Simulation summary

| Formula | Symmetry | System | Theory | E_vac − E_F [eV] | observed |
|---|---|---|---|---|---|
| AuSc3O(100) | Imma | - | r2SCAN meta-GGA | 2.77 | - |
| epsilon-NbN(10-12) | P63/mmc | - | r2SCAN meta-GGA | 3.73 | NbN (phase not stated): work function 3.92 eV |
| BiMnO3 | Pnma | (101) surface | r2SCAN meta-GGA | 3.68 | - |
| Sc3PdGa3 | C2/m | (113) surface | r2SCAN meta-GGA | 4.10 | - |
| Tm2CdGe2 | P4/mbm | (210) surface | r2SCAN meta-GGA | 4.17 | - |
| SnFe5(001) | Cmmm | - | r2SCAN+rVV10 | 4.08 | - |
| Nb2ZrC3(10-12) | P-3m1 | - | r2SCAN meta-GGA | 3.46 | - |
| Nb2Hf3B6(081) | Cmmm | - | r2SCAN meta-GGA | 4.41 | - |
| AuCu3-type In3Yb(221) | - | - | r2SCAN meta-GGA | 3.75 | - |
| PtHfSi(112) | Pnma | - | r2SCAN meta-GGA | 4.45 | - |
| Ag3MgLi(112) | P21/m | - | r2SCAN meta-GGA | 3.86 | - |
| α-Nb2C(011) | Pnma | - | r2SCAN meta-GGA | 3.81 | - |
| Sn2CuSb3(010) | Cc | - | r2SCAN+rVV10 | 4.58 | - |
| CuYSi2(170) | Cmcm | - | r2SCAN meta-GGA | 4.20 | - |
| Ta2Ge(001) | Pnma | - | r2SCAN meta-GGA | 4.41 | - |
| IrZr2(310) | I4/mcm | - | r2SCAN meta-GGA | 3.58 | - |